First-principles data

Within AM05, the (11-20) surface of Ti2GaC MAX phase (P63/mmc) (7.6 Å film) is found to have a work function φ of 2.67 eV.